Computed values

crystal	space group	system	functional	remark	result
Ga3InS2Te2	P3m1	neutral hydrogen in an interstitial position, 32-atom cell, chemical potentials of the pure elements	r2SCAN+D3(BJ)	-	formation energy E_f 1.23 eV
HfSiO4	Cmmm	(010) surface, 13.0 Å film	DFT (PBEsol)	-	calculated direct band gap 1.528 eV
N5Ti4Zr	I4/m	-	DFT (r2SCAN)	-	density of electronic states g(E) within roughly 0.4 eV on either side of the Fermi level 0.425 states/eV per atom
chromium diselenide (CrSe2)	-	2D sheet	DFT (LDA)	-	density of electronic states g(E) within roughly 0.4 eV on either side of the Fermi level 0.746 states/eV per atom; spin polarization ratio near the Fermi energy 78.32 %; max. atomic spin moment m_s 2.403 Bohr magnetons
Pb3SSeTe	P3m1	(11-20)-oriented surface, t_film = 6.6 Å	DFT (PBE)	-	surface energy γ 0.38 J m-2
HfNbO8TaTi	Cmm2	-	DFT (PBE)	-	average distance between Ta and its 6 nearest neighbours 2.010 angstrom
BFN (Ba2FeNbO6)	P4/mmm	-	DFT (r2SCAN)	not the ground state	density of electronic states g(E) within roughly 0.4 eV on either side of the Fermi level 0.101 states/eV per atom; spin polarization ratio near the Fermi energy -42.21 %; max. atomic spin moment m_s 3.882 Bohr magnetons
Cl6KRbTi	F-43m	neutral potassium on the rubidium site, 36 atoms/cell	hybrid DFT (HSE06)	-	calculated maximum gap around the Fermi energy 3.427 eV; calculated energy gap between occupied and unoccupied states 3.427 eV
TaW	Pm-3m	(110) surface, 6.9 Å film	DFT (LDA)	-	work function Φ 5.01 eV
Na3SSe5Y3	Cm	-	DFT (PBEsol)	-	bulk modulus 42 GPa
InMgRuZr	P4mm	(110)-oriented surface, t_film = 6.9 Å	optB88-vdW	doubtful: it includes the strain energy of another functional's geometry	surface energy γ 1.47 J m-2
GaMg14Zn	Amm2	silver substitutional on magnesium (site 7 of 7), on 1 of 28 sublattice sites	DFT (PBE)	doubtful	substitutional energy -0.48 eV
BiS3Sb	Cm	-	PBE+D3(BJ)	-	formation energy -0.39 eV/atom
MnP-type nickel monosilicide	Pnma	(100)-oriented surface, t_film = 5.2 Å	DFT (PBE)	-	density of electronic states g(E) within roughly 0.2 eV on either side of the Fermi level 0.738 states/eV per atom
GaN3Sc2	P-3m1	(10-10)-oriented surface, t_film = 8.2 Å	DFT (LDA)	-	IP 4.59 eV
CsOs2O6	I41/amd	neutral Os vacancy, 36-atom cell, from the pure elements	DFT (PBE)	doubtful: it includes the strain energy of another functional's geometry	formation energy E_f 3.53 eV
AgW4	Fmmm	-	EAM (force field)	-	cell volume per atom 16.4 Å³ per atom
CdMgS2	P3m1	(11-20)-oriented surface, t_film = 8.2 Å	DFT (PBE)	-	mean nearest-neighbour distance 2.438 angstrom; film thickness (nucleus to nucleus) 6.659 angstrom; shortest interatomic distance d_min 2.384 angstrom
IrNiSi2	Pmc21	(010)-oriented surface, t_film = 12.0 Å	DFT (r2SCAN)	-	work function Φ 4.67 eV
ZrNbC2	R-3m	(11-20) surface, 8.0 Å film	DFT (r2SCAN)	-	density of electronic states g(E) within roughly 0.2 eV on either side of the Fermi level 0.268 states/eV per atom
ZnTe	I-4m2	Cl substituting for Te, under +1.2% of biaxial strain in the (001) plane, 25% Cl	PBEsol+U	doubtful	net μ_spin per cell 0.219 Bohr magnetons; max. atomic spin moment m_s 0.014 Bohr magnetons
Al2As5Ga2In	Cm	(010)-oriented surface, t_film = 8.2 Å	DFT (PBE)	-	conduction band minimum below the vacuum level 3.95 eV
strontium disilicide (SrSi2)	P4332	(001)-oriented surface, t_film = 6.6 Å	DFT (r2SCAN)	-	surface energy γ 0.92 J m-2
A-type gadolinia	-	-	LDA+U	-	max. atomic spin moment m_s 6.859 Bohr magnetons
Si4TiW	F222	(110)-oriented surface, t_film = 8.2 Å	DFT (PBE)	-	surface energy γ 2.32 J m-2
In2NP	P3m1	-	DFT (PBE)	-	cell volume per atom 21.0 Å³ per atom
S2Se2VW	P3m1	niobium substitutional on tungsten, on 1 of 4 sublattice sites	hybrid DFT (HSE06)	-	net μ_spin per cell 4.344 Bohr magnetons; max. atomic spin moment m_s 1.054 Bohr magnetons
double perovskite BYNO	-	(110)-oriented surface, t_film = 12.0 Å	DFT (r2SCAN)	-	surface energy γ 1.40 J m-2
FeGeNiSi	P21	-	DFT (PBE)	-	cell parameter a 4.549 angstrom; b-axis length 4.602 angstrom; unit-cell parameter c 4.571 angstrom; D_calc 7.470 g/cm3; mean nearest-neighbour distance 2.350 angstrom; conventional unit-cell parameter β 91.05 deg
Al3Rh	Pm-3m	(111)-oriented surface, t_film = 4.4 Å	WC	-	work function Φ 4.73 eV
tungsten digermanide (WGe2)	I4/mmm	(100)-oriented surface, t_film = 6.6 Å	DFT (PBEsol)	-	density of electronic states g(E) within roughly 0.2 eV on either side of the Fermi level 0.745 states/eV per atom
C3Si2	C2/m	(001)-oriented surface, t_film = 12.7 Å	Tersoff (force field)	-	surface energy γ 2.32 J m-2